{"formula": "ordered InTe0.5S0.5", "sg": "Fmmm", "xc": "PBEsol", "lowest optical phonon at the zone centre (negative if imaginary) [cm⁻¹]": -41.35}
{"formula": "ScSi2TaO8", "sg": "I-4m2", "case": "-0.75% isotropic strain within the (110) plane", "xc": "PBEsol", "lowest optical phonon at the zone centre (negative if imaginary) [cm⁻¹]": 128.2, "mean electronic relative permittivity": 4.379, "long-wavelength refractive index (mean over directions)": 2.093}
{"formula": "BAs", "sg": "Fmm2", "xc": "r2SCAN+rVV10", "lowest optical phonon at the zone centre (negative if imaginary) [cm⁻¹]": 169.0}
{"formula": "TiMo7", "sg": "P2/m", "xc": "PET-OMAD-S (machine-learned potential)", "lowest optical phonon at the zone centre (negative if imaginary) [cm⁻¹]": 113.2}
{"formula": "ScInO3", "sg": "R32", "xc": "MACE-MPA-0 (machine-learned potential)", "lowest optical phonon at the zone centre (negative if imaginary) [cm⁻¹]": 147.2}
{"formula": "anti-CdI2-type Ta2C", "case": "-1.5% isotropic strain within the (0001) plane", "xc": "LDA", "lowest optical phonon at the zone centre (negative if imaginary) [cm⁻¹]": 134.0}
{"formula": "ordered Sc0.75Al0.25N", "sg": "P-43m", "xc": "r2SCAN", "lowest optical phonon at the zone centre (negative if imaginary) [cm⁻¹]": 228.6}
{"formula": "InTaO4", "sg": "P-4m2", "xc": "PBE", "lowest optical phonon at the zone centre (negative if imaginary) [cm⁻¹]": -33.03}
{"formula": "B1 PbSe", "case": "(001) plane strained biaxially by +2%, remaining dimensions unchanged", "xc": "revTPSS", "lowest optical phonon at the zone centre (negative if imaginary) [cm⁻¹]": 25.70}
{"formula": "Al2S2Se", "sg": "P-3m1", "xc": "LDA", "lowest optical phonon at the zone centre (negative if imaginary) [cm⁻¹]": -115.3}
{"formula": "K2SnBr3I3", "sg": "Fmm2", "xc": "PBE", "lowest optical phonon at the zone centre (negative if imaginary) [cm⁻¹]": -36.77}
{"formula": "SrSnO3", "sg": "Imma", "xc": "rigid-ion Morse (force field)", "lowest optical phonon at the zone centre (negative if imaginary) [cm⁻¹]": 31.39}
{"formula": "ordered AlP0.6As0.4", "sg": "I-4m2", "xc": "r2SCAN", "lowest optical phonon at the zone centre (negative if imaginary) [cm⁻¹]": 88.80, "long-wavelength refractive index (mean over directions)": 2.770}
{"formula": "Pb2SeTe", "sg": "R-3m", "xc": "PET-OMat-S (machine-learned potential)", "lowest optical phonon at the zone centre (negative if imaginary) [cm⁻¹]": 21.22}
{"formula": "Fe4CoPdNi2", "sg": "Amm2", "xc": "EAM (force field)", "lowest optical phonon at the zone centre (negative if imaginary) [cm⁻¹]": 85.92}
{"formula": "LaB2", "sg": "P6/mmm", "case": "+3% isotropic strain within the (11-20) plane", "xc": "PBE", "lowest optical phonon at the zone centre (negative if imaginary) [cm⁻¹]": 251.2}
{"formula": "KCuH3", "sg": "I4/mcm", "case": "uniaxially strained by +2.4% along [110]", "xc": "PBEsol", "remark": "doubtful: the cells may differ in a second way, such as a distortion that only some of them made, so their differences needn't come from the stated change", "lowest optical phonon at the zone centre (negative if imaginary) [cm⁻¹]": 70.84}
{"formula": "AlPS4", "sg": "P-42c", "case": "+2.4% biaxial strain in the (001) plane, other dimensions held", "xc": "PBE+D3(BJ)", "lowest optical phonon at the zone centre (negative if imaginary) [cm⁻¹]": 61.51, "mean electronic relative permittivity": 4.485, "long-wavelength refractive index (mean over directions)": 2.118, "birefringence (extraordinary less ordinary index)": -0.033}
{"formula": "CsCl-type LaZn", "case": "-3% isotropic strain within the (111) plane", "xc": "PBEsol", "lowest optical phonon at the zone centre (negative if imaginary) [cm⁻¹]": 114.5}
{"formula": "MgAg2Al", "sg": "Fm-3m", "xc": "vdW-DF-C09", "lowest optical phonon at the zone centre (negative if imaginary) [cm⁻¹]": 103.9}
{"formula": "AlZrCN", "sg": "P4/mmm", "case": "-1.5% biaxial strain in the (001) plane", "xc": "PBEsol", "lowest optical phonon at the zone centre (negative if imaginary) [cm⁻¹]": -63.61}
{"formula": "Ga2Al2As3Sb", "sg": "Pm", "xc": "r2SCAN", "lowest optical phonon at the zone centre (negative if imaginary) [cm⁻¹]": 63.40}
{"formula": "In5P3As2", "sg": "I-4m2", "xc": "PBE", "lowest optical phonon at the zone centre (negative if imaginary) [cm⁻¹]": 37.59}
{"formula": "KLiNb2O6", "sg": "R3", "xc": "MACE-MPA-0+D3(BJ) (machine-learned potential)", "lowest optical phonon at the zone centre (negative if imaginary) [cm⁻¹]": 74.54}